Computed values

Task: estimate the GGA-PBE result for trigonal Ti3Ta5C4 (space group P3m1).
Answer: lattice parameter a 3.077 angstrom, length of lattice vector c 19.80 angstrom, mass per unit volume 11.21 g/cc and nearest-neighbor distance averaged over all atoms 2.294 angstrom

Task: estimate the LDA result for PbSi3C4 (space group P3m1) (remark: without LO-TO splitting).
Answer: maximum zone-center phonon frequency (no LO-TO splitting) 915 cm⁻¹